Calculated properties

When AuLiH2 (R-3m, #166) (-3% uniaxial strain along [11-20]) is calculated with PBEsol+D3, the average volume per atom is 9.3 Å^3/atom.
We ran PBEsol+D4 on KCsH2 (R3m, #160) and found that its average volume per atom is 24.7 Å^3/atom.
We ran r²SCAN+rVV10 on NbBSe (R-3m, #166) (+0.75% uniaxial strain along [1-100]) and found that its density of states N(E) averaged over approximately EF ± 0.2 eV is 0.204 states/eV per atom, its strain energy Es is 0.715 meV atom⁻¹ and its tension-positive uniaxial stress is 1.952 GPa.
We ran DFT (PBEsol) on W2InCsO8 (P-3m1, #164) (-2% biaxial strain in the (10-10) plane) and found that its static dielectric constant ε0 is 5.9.
We ran hybrid DFT (HSE06) on HfNbTi2C4 (P2/m) and found that its density of states N(E) averaged over approximately EF ± 0.2 eV is 0.167 states/eV per atom.
When AuGeAs2 (C2/m, #12) (+1% biaxial strain in the (100) plane) is calculated with DFT (r2SCAN), the longest center-to-vertex distance in the Au coordination polyhedron is 2.794 Å and the relative change in the (100) interplanar spacing is -0.281 %.
We ran DFT (PBEsol) on MgRbSbBr6 (P312, #149) and found that its compression modulus is 13 GPa.
When dihafnium nitride (Hf2N) (R-3m, #166) is calculated with DFT (LDA), the density of states N(E) averaged over approximately EF ± 0.2 eV is 0.664 states/eV per atom and the mean Fermi speed is 4.132 10⁵ m/s.
When AlYMgSi2 (P3m1, #156) is calculated with HSE03, the density of states N(E) averaged over approximately EF ± 0.2 eV is 0.136 states/eV per atom, the Hill shear modulus is 51.25 GPa, the polycrystalline Young's modulus (Hill) is 124.8 GPa, the C11 is 142.5 GPa, the C12 is 48.56 GPa and the C13 is 37.66 GPa.
We ran r²SCAN+D3(BJ) on ZnHfF6 (R-3) and found that its E_f is -3.50 eV atom⁻¹.
When barium metaniobate (BaNb2O6) (C2/m, #12) is calculated with DFT (r2SCAN) (remark: without LO-TO splitting), the highest optical phonon frequency at Γ is 850 cm^-1.
We ran DFT (r2SCAN) on CsIF (I4/mmm, #139) and found that its lowest zone-center optical phonon frequency (negative if imaginary) is 28.86 cm^-1.
We ran HSE12 on Ga4InAs2N2Sb (Cm, #8) and found that its theoretical bandgap energy is 0.00 eV.
We ran DFT (PBEsol) on In2Au2S3Se (C2, #5) and found that its θD from elastic constants is 167.5 K.
When sodium hexafluoroniobate (NaNbF6) (Fm-3m, #225) is calculated with evGW0@PBEsol, the theoretical direct band gap is 11.43 eV.
We ran DFT (LDA) on H-phase AlTi2N (+1% biaxial strain in the (0001) plane) and found that its density of states N(E) averaged over approximately EF ± 0.2 eV is 0.476 states/eV per atom, its strain energy Es is 2.698 meV atom⁻¹ and its average in-plane normal stress (+ tensile, − compressive) is 3.468 GPa.
When MgCs2H4 (I4/mmm, #139) (-2.4% biaxial strain in the (100) plane) is calculated with DFT (r2SCAN), the lowest zone-center optical phonon frequency (negative if imaginary) is 63.21 cm^-1, the average ε∞ is 3.446 and the static refractive index n(0) averaged over directions is 1.856.
We ran PET-OMAD-S (machine-learned potential) on SnPtS4 (P2/m) and found that its average volume per atom is 19.8 Å^3/atom.
When InAl5As6 (P-31m, #162) is calculated with DFT (PBEsol), the average volume per atom is 18.9 Å^3/atom.
We ran DFT (r2SCAN) on Au4Se4Br3Cl (P1, #1) (remark: without LO-TO splitting) and found that its highest optical phonon frequency at Γ is 324 cm^-1.
When GaCoMg (I4mm, #107) is calculated with hybrid DFT (HSE06), the density of states N(E) averaged over approximately EF ± 0.2 eV is 0.182 states/eV per atom, the degree of spin polarisation around EF is -20.12 % and the max. atomic spin moment ms is 1.733 Bohr magnetons.
When HgCd2Se2S (Cm, #8) is calculated with vdW-DF-C09, the E_f is -0.48 eV atom⁻¹.
When Ca2MgAl6C6 (P-31m) is calculated with PET-MAD-S 1.6 (machine-learned potential), the Hill shear modulus is 102.2 GPa, the polycrystalline Young's modulus (Hill) is 241.4 GPa, the ω_max(Γ) of the simulation cell is 690.0 cm^-1, the E_mix (ref. MgAl2C2 and CaAl2C2, both P-3m1) is 10.87 meV atom⁻¹, the νH is 0.181 and the polycrystalline longitudinal sound velocity is 9.397 km s⁻¹.
When GaFe5 (Cmmm, #65) is calculated with DFT (PBEsol) (remark: without LO-TO splitting), the highest optical phonon frequency at Γ is 318 cm^-1.